{"formula": "Ra2PbTiO6", "sg": "P4mm", "xc": "r²SCAN", "remark": "or more", "hole mass in the heaviest direction [mₑ]": 50}
{"formula": "SnICl", "sg": "Pnma", "xc": "r²SCAN", "hole mass in the heaviest direction [mₑ]": 3.30, "holes' distance to the next band at their edge [eV]": 0.10, "holes' least distance to the next band, among the states near their edge [eV]": 0.00, "distance from the holes' edge to the other spin's [eV]": 0.00}
{"formula": "Hf3O3N2", "sg": "Cmcm", "xc": "r²SCAN", "hole mass in the heaviest direction [mₑ]": 2.38, "holes' distance to the next band at their edge [eV]": 0.17, "holes' least distance to the next band, among the states near their edge [eV]": 0.11, "distance from the holes' edge to the other spin's [eV]": 0.00}
{"formula": "Mg4SiN4", "sg": "Cmcm", "xc": "r²SCAN", "hole mass in the heaviest direction [mₑ]": 7.20, "holes' distance to the next band at their edge [eV]": 0.17, "holes' least distance to the next band, among the states near their edge [eV]": 0.12, "distance from the holes' edge to the other spin's [eV]": 0.00}